First-principles data

[r²SCAN+rVV10] monoclinic HfO₂(-111) bearing 2.3 terminal and 2.3 bridging OH groups per nm², after uptake of 6.1 HCl per nm², lateral cell area of 1.31 nm² (remark: from a provisional projection): mean Cl-Hf ICOHP (added Cl bonded to 1 Hf) = -3.68 eV, mean Cl-Hf bond order ICOBI (added Cl bonded to 1 Hf) = 0.56